Calculated properties

- rutile TiO2 supercell of 12 formula units containing 1 titanium vacancy and 4 V substituting for Ti, lowest-energy configuration found, relaxed to zero stress, space group P1, ideal rutile axes with a ≤ b, single domain at 0 K and constant strain: r2SCAN+rVV10 with PBEsol's Born charges and ε∞ (remark: this method missed its lab check; another form of the cell is lower in this method; the cell is polar, so this may be a frozen ferroelectric's response; undoped rutile TiO2 comes out much too soft) lowest principal static dielectric constant 92.5, principal static dielectric constant ε2 (ε1 ≤ ε2 ≤ ε3) 106, highest principal value of the static permittivity tensor 206